First-principles data

When the BaMg₂Sb₂ (0001) (P3̄m1)/Cs₂ZrCl₆ (111) (Fm3̄m) heterojunction is calculated with r²SCAN+rVV10 with HSE06 band edges, the valence-band offset (film minus the substrate) is 4.42 eV and the conduction-band offset (film minus the substrate) is 0.666 eV.
We ran r²SCAN+rVV10 with HSE06 band edges on R-3m MgCN2(01-12) on P4/nmm SnO(001) and found that its valence-band offset (film minus the substrate) is -1.65 eV and its conduction-band offset (film minus the substrate) is 3.14 eV.
We ran r²SCAN+rVV10 with HSE06 band edges on the InGaO₃ (0001) (P6₃/mmc)/CrBr₃ (0001) (R3̄) heterojunction and found that its valence-band offset (film minus the substrate) is -2.62 eV and its conduction-band offset (film minus the substrate) is -2.32 eV.
When the Ge₂Sb₂Te₅ (0001) (P3̄m1)/CaF₂ (111) (Fm3̄m) heterojunction is calculated with r²SCAN+rVV10 with HSE06 band edges, the valence-band offset (film minus the substrate) is 4.89 eV and the conduction-band offset (film minus the substrate) is -4.27 eV.
We ran r²SCAN+rVV10 with HSE06 band edges on the Ca₂Ta₂O₇ (110) (Fd3̄m)/PbS (110) (Fm3̄m) heterojunction and found that its valence-band offset (film minus the substrate) is -2.72 eV and its conduction-band offset (film minus the substrate) is 0.547 eV.
We ran r²SCAN+rVV10 with HSE06 band edges on the AgCoO₂ (101̄0) (P6₃/mmc)/RuAs₂ (001) (Pnnm) heterojunction and found that its valence-band offset (film minus the substrate) is -1.29 eV and its conduction-band offset (film minus the substrate) is 0.506 eV.
When the Ta₃N₅ (001) (Cmcm)/B₆P (011̄2) (R3̄m) heterojunction is calculated with r²SCAN+rVV10 with HSE06 band edges, the valence-band offset (film minus the substrate) is -0.816 eV and the conduction-band offset (film minus the substrate) is -1.78 eV.
We ran r²SCAN+rVV10 with HSE06 band edges on the InP (100) (F4̄3m)/BaCu₂O₂ (001) (I4₁/amd) heterojunction and found that its valence-band offset (film minus the substrate) is 0.975 eV and its conduction-band offset (film minus the substrate) is -0.227 eV.